{"compound": "OH-terminated amorphous InGaZnO4 (6.9 OH nm⁻²)", "system": "reaction OH* + EtOH → OEt* + H2O (surface group's replacement), simulation cell of area 1.16 nm²", "method": "HSE06-D3(BJ)//r2SCAN+rVV10", "remark": "not checked against measurements; one patch of a glass that a learned potential made", "adsorption energy before reaction (negative if bound) [eV]": -1.00, "reaction energy (from the separated reactants to the separated products) [eV]": 0.11, "reaction energy (from the separated reactants to the separated products, at the best site found) [eV]": -0.18, "reaction energy (from the separated reactants to the adsorbed products, before desorption) [eV]": -0.58, "desorption energy of the gaseous product [eV]": 0.68}
{"compound": "Si(100)-(2×1):H,OH with one of each on every dimer and all OH along the same edge of the row", "system": "C atom (in C2H2; bonded to H and C, and to Si of the surface; one of 2 alike) of reacted C2H2 (inserted into a surface Si-Si bond), at a coverage of 0.85/nm²", "method": "r2SCAN ΔSCF on r2SCAN+rVV10 geometries", "remark": "the surface is metastable, as it has a lower form; other products may be lower; less sure, as electrons probably drifted into a level that the hole pulls down", "core-level C 1s binding energy (from the vacuum level of the adsorbate-free surface, calibrated to one measured line) [eV]": 288.18}
{"compound": "monoclinic ZrO2", "space_group": "P21/c", "system": "N on O's site next to Ti on Zr's site, charge +2, spin 1/2, on the O site with 3 Zr at a mean 2.09 Å, about C1 symmetry, nucleus: Zr with 7 O at 2.02 to 2.29 Å, 3.07 Å from the atom with the most spin", "method": "PBEsol on HSE06 geometries", "remark": "hardly checked against measurements for such a metal; the isotropic part is numerically unsure by about 3 MHz; the isotropic part lacks core polarization", "isotropic ⁹¹Zr hyperfine coupling a [MHz]": -22.6}
{"compound": "wurtzite AlN", "system": "S_N–Be_Al complex, charge state +1, total spin 1/2, point group approx. Cs", "method": "DD-PBE0 on HSE06 geometries", "net spin on all the Al atoms [electrons]": 0.01, "net spin on all the Be atoms [electrons]": 0.01, "net spin on all the N atoms [electrons]": 0.94, "net spin on all the S atoms [electrons]": 0.04}
{"compound": "Ta segregant at the coincidence interface between Rh(111) and β-Si3N4(0001)", "system": "one solute per 1.56 nm² of interface, lattice-matched at 25:3 surface cells with a 30° twist, mismatch strain of 2% and 2% taken up by Si3N4", "method": "PBEsol", "remark": "the same calculation in r2SCAN missed its lab check; an idealized interface, with no sites tried inside the Si3N4; the fracture surfaces are metastable", "Rice-Wang change in the work of separation per solute atom (negative if embrittling) (solute on the Rh fracture surface) [eV]": 0.12}
{"compound": "Zn-doped polar orthorhombic Hf0.5Zr0.5O2 (Pca2₁) with Zn on 3.12% of cation sites and charge-compensating vacancies on 1.56% of O sites", "system": "+2% biaxially strained (111) film, disorder represented by a single Zr16Hf15ZnO63 SQS, concerted polarization flip, polar and spacer layers exchanging roles", "method": "r2SCAN+rVV10", "remark": "not checked against measurements", "energy of the reversed state relative to the start, with the dopants left in place [meV per formula unit]": 10.5, "spontaneous polarization (half the charge switched along c) [μC/cm²]": 44.8, "spontaneous polarization (normal to the film) [μC/cm²]": 25.5}
{"compound": "Sb on the Si site at the coincidence interface between tetragonal MoSi2(110) and N-terminated TiN(111)", "system": "substituting on the most open Si site, one solute atom per 0.71 nm², matched at 4:9 surface cells, rotated by 0.1°, TiN strained by 0.9% and 0.6%", "method": "r2SCAN", "remark": "not checked against measurements; an idealized interface, with no sites tried inside the TiN", "segregation energy from a substitutional site in bulk MoSi2 (negative if bound) [eV]": -1.77}
{"compound": "tetragonal NbAl3", "space_group": "I4/mmm, #139", "system": "TiAl3-type (D022) structure, pulled in tension along [100] under a constant hydrostatic pressure of 4 GPa, other stresses allowed to relax, with stress and strain zeroed at the pressurized state", "method": "PBEsol", "remark": "past the first instability in r2SCAN", "true tensile stress (at 15% tensile strain) [GPa]": 23.6, "true tensile stress (at 15.6% tensile strain) [GPa]": 22.9, "true tensile stress (at 16.2% tensile strain) [GPa]": 21.7, "true tensile stress (at 17.5% tensile strain) [GPa]": 2.86}
{"compound": "antiferrodistortive SrTiO3", "system": "point defect Ag_Ti, charge 0, spin 1/2, about C1 symmetry, nucleus: O with 1 Ag at 1.97 Å, 1 Ti at 2.03 Å and 3 Sr at 2.60 to 2.77 Å, 1.97 Å from the atom with the most spin", "method": "HSE06", "remark": "this charge is never the stable one; some of the distortion may be the host's own", "isotropic ¹⁷O hyperfine coupling a [MHz]": -15.2, "axial ¹⁷O hyperfine coupling b (A∥ = a + 2b) [MHz]": -7.55, "quadrupole coupling eQVzz/h of ¹⁷O [MHz]": -9.57, "field-gradient asymmetry η": 0.03, "net spin on the atom (in its Voronoi cell) [electrons]": 0.041, "net s spin on the atom (in its PAW sphere) [electrons]": 0.002}
{"compound": "amorphous phase of In-Ga-Zn-O with 3:2:1 cation stoichiometry", "system": "O atom (of a hydroxyl; neighbours In at 2.14 Å (which has 5 O), In at 2.20 Å (6 O); H at 1.001 Å; 1.0 Å from the defect) at interstitial H (charge -1; as a hydroxyl; nearest metals Ga at 2.3 Å, In at 2.3 Å, In at 2.6 Å, In at 2.9 Å and Ga at 2.9 Å)", "method": "r2SCAN", "remark": "such values missed their lab check; a learned potential made the glass; it may ionize in a larger cell; metals trap two of the electrons, and in HSE06 such forms are almost never as stable as charge +1", "quadrupole coupling C_Q of ¹⁷O [MHz]": 5.10, "field-gradient asymmetry η": 0.27}
{"compound": "surface reaction MoO2Cl2_ads → MoO2Cl_ads + Cl_ads on Mo(321) with 12.6 × 10¹⁴ cm⁻² of preadsorbed NH", "system": "A = 1.11 nm²", "method": "RPBE//rev-vdW-DF2", "remark": "a bond is so stretched that an adsorbate may be little more than its pieces; it may split as it lands; the saddle has no imaginary mode on a rigid slab; the top lies below the separated reactants or products", "activation barrier from the adsorbed reactant [eV]": -0.05}
{"compound": "tetragonal Nb4N3", "space_group": "I4/mmm, #139", "system": "point defect Sc_Nb, lowest-energy inequivalent site", "method": "r2SCAN", "remark": "not checked against measurements", "solution energy (against bulk Sc and bulk Nb) [eV]": -1.72}